DFT results

RhLaMgSi2 (I-4m2) | DFT (r2SCAN) | electronic DOS in a window of about ±0.2 eV centered on the Fermi energy 0.386 states/eV per atom
Al4Pt7Ni (Pm) | PET-OMat-S (machine-learned potential) | volume per atom 14.5 Å³ per atom
(001)-oriented Pt2Fe surface (I4/mmm), 11.3 Å thick film | DFT (r2SCAN) | workfunction 5.09 eV
HgCdS2 (Pna2_1), Au_{Hg} defect, 1 of 8 replaced | hybrid DFT (HSE06) | computed E_LUMO − E_HOMO 0.000 eV